crystal & space group & case & functional & remark & result \\
\hline
surface step SiH$_{4}$* + Cl* → SiH$_{3}$* + HCl* on the Si-terminated NiSi$_{2}$(111) surface carrying 9.5 preadsorbed Cl per nm² & - & slab cell with a surface area of 1.15 nm² & r2SCAN+rVV10//rev-vdW-DF2 & not checked against measurements; the surface itself rearranges; the layer rearranges into a higher form than its reference, and a lower one may exist & energy of reaction with all species adsorbed separately 0.62 eV \\
Si(100)-(2×1) with coadsorbed OH and H (one pair per dimer, all OH along one edge of the dimer row) & - & band of the antisymmetric Mo-O stretch of O bonded to Mo (one mode per cell) at the reacting site after the step O-H* + O-MoO2Cl* → (O)2MoO2* + HCl (earlier: MoO2Cl2 binds at O-H and loses Cl as HCl), 1.2 nm² per periodic cell & rev-vdW-DF2 & the product may have lower forms & harmonic frequency 937 cm^-1 \\
HF(aq) cleavage of Si-O in Si(C$_{6}$H$_{5}$)(OH)$_{2}$-OSiH$_{3}$, a model cluster for a low-k film or a monolayer of silane & - & explicit solvation by 3 further H2O, 1 mol dm⁻³ etchant, by an associative mechanism & r2SCAN-D4/SMD//B3LYP-D4 & this method missed its lab check; the change with temperature is unreliable & log10 of the pseudo-first-order Eyring rate constant per bond in s⁻¹ at 80 °C and 1 mol/L etchant 4.2 \\
4H-SiC & No. 186 & nearest-neighbor Si$_\text{C}$–Ti$_\text{Si}$ pair, 4H polytype, charge -1, spin 1/2, on the quasi-cubic site of C and the quasi-cubic site of Si, about Cs symmetry, nucleus: Si with 4 C at 1.84 to 1.89 Å, 3.16 Å from the atom with the most spin, mean of 2 alike & DD-PBE0 on HSE06 geometries & - & Voronoi spin population of the atom 0.006 electrons \\
the gas-phase dissociative electron attachment e⁻ + La(OEt)3 → La(OEt)2 + OEt⁻ & - & - & r2SCAN-D4//ωB97X-D3(BJ) & not checked against measurements & thermochemical threshold at 0 K 2.84 eV \\
rutile TiO$_{2}$ codoped with 1 In_Ti and 1 Ta_Ti per 16 f.u. & - & most stable configuration found, cell and ions fully relaxed, Cm symmetry & r2SCAN+rVV10 & not checked against measurements; the rutile cell can't hold a distortion that may lower it & fraction of O character at the top of the valence band 0.98; titanium character of the conduction-band-edge states 0.89; tantalum character of the conduction-band-edge states 0.06; oxygen character of the conduction-band-edge states 0.05 \\
alpha-Al2O3 & R-3c & Mg on Al's site next to Mg on Al's site, in its lowest form at each charge & HSE06 & the spin is unsure; the supercell may bias an open shell's anisotropy; not checked against measurements & slope of defect formation energy vs. (001) biaxial tensile strain, charge state +1, Fermi level at VBM -213 meV/%; strain derivative of the defect formation energy for uniaxial stress along [100] (tensile strain positive), charge state +1, E$_{F}$ at the VBM, minimum over defect orientations -110 meV/%; strain coefficient of the formation energy (tension positive) for uniaxial loading along [100] with free lateral relaxation, most positive over orientations, charge +1, Fermi level at E$_{V}$ -56 meV/% \\
Pb$_{2}$ZrTiO$_{6}$ & No. 160 & Se$_\text{O}$ defect, Wyckoff site 9b, coordinated by 1 Ti and 1 Zr at an average distance of 2.05 Å, under the growth conditions most favorable for the defect, Δμ_Se = -0.32 eV and Δμ_O = -1.47 eV relative to the elements & r2SCAN with HSE06 band edges & a lower state may be missing; not checked against measurements & formation energy in the +5 charge state with the Fermi level at the valence band maximum -2.88 eV; formation energy in the +4 charge state with the Fermi level at the valence band maximum -1.48 eV; formation energy in the +3 charge state with the Fermi level at the valence band maximum -0.09 eV; formation energy in the +2 charge state with the Fermi level at the valence band maximum 1.05 eV; formation energy in the +1 charge state with the Fermi level at the valence band maximum 2.31 eV; formation energy in the 0 charge state with the Fermi level at the valence band maximum 3.31 eV \\
clean MgO(100) & - & surface Mg atom (bonded to 5 O, and to C of the adsorbate; level with the adsorbate-free surface's top heavy atom) beside intact adsorbed hexafluoroacetylacetone (enol), θ = 0.71 nm⁻² & r2SCAN+rVV10 & at best metastable, as a reacted form is lower; a bond of the surface opens & min. Mg-O bond distance 2.00 angstrom; distance from Mg to its farthest bonded O neighbor 2.27 angstrom; surface–adsorbate Mg–C bond length 2.39 angstrom \\
amorphous Ga$_{2}$O$_{3}$ & - & O atom (bonded to 4 Ga at 1.91 to 2.11 Å), no defects, quench #7 & LAK on r2SCAN geometries & such values missed their lab check; a learned potential made the glass & NQCC C_Q for ¹⁷O 2.03 MHz \\
reaction [In(C$_{6}$H$_{4}$O$_{2}$)$_{2}$(H$_{2}$O)$_{2}$]⁻(aq) + C$_{6}$H$_{4}$O$_{2}$²⁻(aq) ⇌ [In(C$_{6}$H$_{4}$O$_{2}$)$_{3}$]³⁻(aq) + 2 H$_{2}$O & - & ligand, in any protonation state: catecholate & r2SCAN-D4/SMD//B3LYP-D4 with 12 explicit outer waters & the same calculation in ωB97M-V/SMD missed its lab check; the method's mean absolute error on like measurements is 2.9 log units & log10 of the stability constant at 25 °C 9.4 \\
a-InGaZnO (In:Ga:Zn = 1:3:6) & - & O atom (bonded to 2 Ga and 1 Zn at 1.84 to 1.93 Å), no defects, quench #7 & r2SCAN with semicore states & such values missed their lab check; a learned potential made the glass & NQCC C_Q for ¹⁷O 5.99 MHz \\